DFT results

## Ti₅Al₃N (P6₃/mcm, hexagonal)
r²SCAN results
formation energy: -0.70 eV/atom

## DyGaO3 (Pnma)
r²SCAN results
formation energy: -3.03 eV/atom

## Nb₂Rh₅ (Cmmm, orthorhombic)
r²SCAN results
formation energy: -0.57 eV/atom

## Sc₂Fe₂Si₂C (C2/m, monoclinic)
r²SCAN results
formation energy: -0.59 eV/atom